First-principles data

At the ωB97X-D3(BJ) level, gaseous Ru(cod)(CO)⁺ (doublet, cation of: carbonyl(1,5-cyclooctadiene)ruthenium) shows a shortest centre–ligand Ru–C bond distance of 1.934 Å, a longest Ru–C distance from the central atom to a ligand of 2.302 Å and a C-Ru-cod angle of 137 degrees.

According to r2SCAN with semicore states, a Ga atom (bonded to 5 O at 1.85 to 2.01 Å) in amorphous indium gallium oxide with an atomic In:Ga ratio of 1:1 (quenched, defect-free, sample ID 2) (remark: such values missed their lab check; a learned potential made the glass) has a NQCC C_Q for Ga-71 of -17.4 MHz.

According to harmonic transition-state theory on r2SCAN+rVV10//rev-vdW-DF2, the reaction of adsorbed TiCl4 with adsorbed AlCl2 to give adsorbed AlCl3 and adsorbed TiCl3 on Al-terminated γ-TiAl(110) (remark: the same calculation in rev-vdW-DF2 missed its lab check on barriers; the slab's lower magnetic state isn't used) has a log10(k_f/s⁻¹) at 200 °C, per site at unit coverages of 8.3, a log10(k_f/s⁻¹) at 300 °C, per site at unit coverages of 9.0 and a log10(k_f/s⁻¹) at 400 °C, per site at unit coverages of 9.5.

At the rev-vdW-DF2 on r2SCAN+rVV10 geometries level, one W atom on free-standing pristine monolayer 1H-MoTe2 (remark: not checked against measurements; a trap on the path costs more to leave; assumes that the spin changes freely) shows a trans-sheet penetration energy barrier measured from the as-landed position of 0.12 eV.

At the r2SCAN+rVV10 + harmonic transition-state theory on rescaled r2SCAN geometries and vibrations level, diffusion of interstitial fluorine in Ru (P6_3/mmc, No. 194) (least favorable direction for diffusion, contained in the (001) plane) (remark: not checked against measurements; most of the impurity would be trapped at vacancies, so a measured diffusivity would be lower; reaching this path from the most stable site may cost more) shows a base-10 logarithm of the diffusivity D (m²/s) at 100 °C of -19.3, a base-10 logarithm of the diffusivity D (m²/s) at 400 °C of -13.6, a base-10 logarithm of the diffusivity D (m²/s) at 800 °C of -10.9, a diffusion activation energy Q (from the slope of the Arrhenius plot at 400 °C) of 0.96 eV and a log10 of the diffusion pre-exponential factor D_0 (m²/s) at 400 °C of -6.4.

At the r2SCAN meta-GGA level, an In atom (bonded to 5 O; 3.52 Å from the defect) at an O vacancy holding two H (charge 0; as two H on metals; the missing O was bonded to 1 In, 1 Ga and 1 Zn; nearest metals Zn at 1.5 Å, Ga at 2.0 Å, In at 2.2 Å, Ga at 2.8 Å and Zn at 3.7 Å) in amorphous oxide with a metal composition of In:Ga:Zn = 2:1:1 (remark: not checked against measurements; a learned potential made the glass; with the core hole its sign may differ) shows an initial-state In 1s binding energy relative to the average for indium in the defect-free film of -0.16 eV and a change in the atom's initial-state In 1s binding energy on introducing the defect of -0.40 eV.

At the r2SCAN+rVV10 on rescaled rev-vdW-DF2 geometries level, substitutional Ge on the Rh site 0.8 Å below the Si-terminated (011) surface of MnP-type RhSi (lattice constants ordered b < a < c, germanium displaced from the site upon relaxation) (remark: the same calculation in rev-vdW-DF2 missed its lab check on pure metals; metastable, as the impurity lies lower away from the site; reference state: a whole plane shifted sideways, so it may depend on the slab's size; reference state: metastable, as a structure with a displaced host atom lies lower) shows an impurity segregation energy, E(this site) − E(same site type 3.3 Å deep) of -0.91 eV.

At the HSE06 ΔSCF on r2SCAN+rVV10 geometries level, a P atom (bonded to 2 H and C) of gaseous (tert-butyl)phosphine (PH2(tBu)) (molecule in isolation) shows a P 2p3/2 binding energy (referenced to the vacuum level, calibrated to one measured line) of 136.02 eV and a P 2p3/2 XPS peak shift in binding energy, referenced to P with 3 bonded H neighbours in PH3 vapour of -1.02 eV.

According to r2SCAN meta-GGA, diffusion of interstitial hydrogen in Mo (path: the lowest for long-range travel) (remark: the same calculation in PBEsol missed its lab check) has a ΔV_m (> 0 if the migration barrier rises under compression) of 0.1 Å³, a rate of change of the diffusion barrier with equibiaxial tensile strain in the (110) plane, lowest value over orientations of -50 meV/%, a dE_m/dε for in-plane biaxial strain, (110) plane (ε > 0 in tension, max. over orientations) of 11 meV/%, a lowest (signed) strain coefficient of the migration energy among orientations, under uniaxial tension along [100] of -34 meV/% and a max. dE_m/dε over orientations (uniaxial stress ∥ [100], tensile ε > 0) of 16 meV/%.

According to HISS, interstitial H near the interface of SiO2 on Si0.75Ge0.25(001) strained to Si (1.9 Å into the amorphous SiO2 from interface 2, bonded to 1 O at charge +1, bonded to 1 Si at charge -1, Fermi level at the VBM of Si0.75Ge0.25, against H2 molecules) (remark: one site in one model; a lower state of another sort isn't counted; its depth differs with its charge; not checked against measurements) has a defect formation energy in charge state -1 of 2.29 eV.

At the DD-RSH-CAM level, hydrogen in an interstitial position (H_i) in 1T-HfS2 (remark: this method missed its lab check) shows an E(-/+) - E_VBM of 1.75 eV and an E_CBM - E(-/+) of 0.30 eV.

According to r2SCAN meta-GGA, a Zn atom (bonded to 4 O at 1.93 to 2.05 Å) in amorphous gallium zinc oxide with an atomic Ga:Zn ratio of 2:1 (quenched, defect-free, sample ID 1) (remark: such values missed their lab check; a learned potential made the glass) has a ⁶⁷Zn NMR quadrupolar coupling parameter C_Q of -25.1 MHz and a η (EFG) of 0.81.

According to ωB97M-V//PBE0-D3(BJ), the gas-phase reaction SiCl3(Me-amd) → SiCl2(Me-amd) + Cl (Me-amd: N,N'-dimethylacetamidinato) has an enthalpy of bond dissociation at 298 K of 458.8 kJ mol⁻¹, a ΔG (298 K, 1 bar) of 413 kJ mol⁻¹, a ΔG (500 K, 1 bar) of 382 kJ mol⁻¹ and a ΔG (700 K, 1 bar) of 351 kJ mol⁻¹.

According to ωB97M-V//ωB97X-D3(BJ), gaseous [CuF]2 (name: copper monofluoride dimer) has a contribution of copper 4s atomic orbitals to the molecular orbital holding the excess electron in the relaxed anion of 81 %, a contribution of copper 3d atomic orbitals to the molecular orbital holding the excess electron in the relaxed anion of 6 %, a contribution of fluorine 2p atomic orbitals to the molecular orbital holding the excess electron in the relaxed anion of 4 %, an excess-electron orbital weight outside the occupied free-atom shells (relaxed anion) of 7 % and a r_rms of the extra electron's orbital in the relaxed anion of 2.0 Å.

According to r2SCAN meta-GGA, an H atom (neighbours Zn at 1.71 Å (which has 4 O); nearest O at 2.17 and 2.43 Å) with the most spin in its sphere at an O vacancy holding two H (charge +1; as two H on metals; the missing O was bonded to 2 In and 1 Ga; nearest metals Ga at 1.7 Å, In at 2.1 Å, Zn at 3.1 Å, In at 3.3 Å and Zn at 3.3 Å) in amorphous oxide with a metal composition of In:Ga:Zn = 5:1:6 (remark: a learned potential made the glass; the structure isn't a minimum in HSE06; this form is never the stable one in HSE06) has a ¹H isotropic hyperfine parameter a of 887 MHz, a principal ¹H hyperfine coupling constant of least magnitude of 883 MHz, a second-strongest principal hyperfine coupling to the hydrogen-1 nucleus of 887 MHz and a principal value of A(¹H) with the largest magnitude of 890 MHz.

According to r2SCAN+rVV10, (cyclopentadienyl)trimethoxohafnium adsorbed on O-covered TiN(111) (1 ML O in the sites the next N layer would occupy), 1/3 of the O carrying H (surface cell area 0.93 nm²) (remark: crowded by its periodic images) has a shift in the slab cell's dipole moment caused by adsorption (positive end towards vacuum counted as positive) of 0.25 e Å, a ΔWF upon adsorption of -0.50 eV, a ΔZPE for adsorption of 0.00 eV and a ΔS_ads (harmonic, 250 °C, 1 bar) of -271 J/(mol K).

At the r2SCAN+rVV10 level, the reaction Si-CH3 + H2O → Si-OH + CH4 of one molecule with one Si-CH3 bond in organosilicate glass (SiCOH) with one methyl group to three Si (modelled as Si30C10O55H30) (lowest found in a search over such bonds) (remark: this method missed its lab check on reaction energies; the glass is a bond-switching model) shows a ΔE_r (free gas + empty glass → reacted glass + free gaseous byproduct, < 0 if favorable) of -1.43 eV.

According to ωB97M-V/C-PCM//B3LYP-D4, the aqueous cleavage of the Sn-O bond of Sn(CH3)(OH)2-OSn(OH)2CH3 (a cluster model of a tin-oxo resist) by oxalic acid (alternative path (not the lowest found) with the incoming ligand adding to the metal first, 3 extra explicit waters, 1 M etchant) (remark: this method missed its lab check; rough, as a constrained structure stands in for a saddle; the metal has fewer neighbors than in many solids, so may react far more easily than its film; the metal may hold too few waters; ωB97M-V's barriers on metals are below measured ones; forms with a further bridge, which can be much lower, were left out) has a free energy of activation ΔG_act (25 °C, max. rise from reactants or any prior minimum) of 34.9 kJ mol⁻¹.

At the rev-vdW-DF2 level, the band of the symmetric Si-H stretch of SiH3 bonded to Ge (2 modes per cell) at the reacting site after the step Si2H6(g) → SiH3* + SiH3* (at two bonded surface atoms (bare Ge and bare Ge)) on otherwise H-covered Si(110) (1.3 nm² cell) (remark: the product may have lower forms) shows a harmonic vibrational frequency (intensity-weighted average) of 2122 1/cm.

According to r2SCAN+rVV10, (Mg, Ti)-codoped AlN in the rocksalt structure (4.17% and 4.17% of cation sites, respectively) (unstressed, disorder represented by a single Al44Mg2Ti2N48 quasirandom cell) (remark: this method missed its lab check) has a relative energy (wurtzite phase = 0) of 254.9 meV per formula unit.

According to PBE0-D3(BJ)//ωB97X-D3(BJ), gaseous Re(O)H (name: hydridooxorhenium) (remark: not checked against measurements; a ground state's spin is unsure) has a first vertical ionization energy of 8.72 eV, an adiabatic IP of 8.59 eV, an EA_vert of 1.19 eV and an adiabatic electron affinity (AEA) of 1.29 eV.

According to PBE0-D3(BJ)//ωB97X-D3(BJ), F-atom loss on electron ionization of gaseous IrO2F2 (products: IrO2F⁺ + F + 2 e⁻) (remark: not checked against measurements) has a thermochemical threshold at 0 K of 12.99 eV.

According to HSE06 hybrid DFT, a Hf atom (bonded to 5 O at 2.01 to 2.28 Å and 1 N at 2.25 Å; 1.1 Å into the amorphous HfO2 from the interface at the N face (000-1) of GaN) in a stack of HfO2 on GaN(0001) (remark: one small model of the interface) has a Hf IAO charge (ground state) of 1.49 e.

According to transition-state theory on r2SCAN+rVV10, MoCl5 adsorbed on a full inhibitor layer of 1,2,4-triazole (bound by triazole + OH* → C2H2N3* + H2O; 2.7 per nm²) on amorphous Al2O3 with 7.2 OH per nm² (1.11 nm² cell) (remark: not checked against measurements; one patch of a glass that a learned potential made; the slab has a lower form; with estimated vibrations) has an Arrhenius parameter E_a of molecular desorption at 400 °C of 1.70 eV, a lg(A/s⁻¹) for desorption of the undissociated molecule, T = 400 °C of 17.8, a log10 of the first-order rate constant for molecular desorption in s⁻¹ at 250 °C of 1.4, a log10 of the first-order rate constant for molecular desorption in s⁻¹ at 400 °C of 5.1 and a log10 of the first-order rate constant for molecular desorption in s⁻¹ at 550 °C of 7.4.